First-principles data

Crystal  Symmetry  Theory  DOS within ~0.2 eV of E_F [states/eV per atom]  Mean magnitude of the group velocity on the Fermi surface [10⁵ m/s]
TiTa2  I4/mmm  LDA (VWN)  1.872  3.233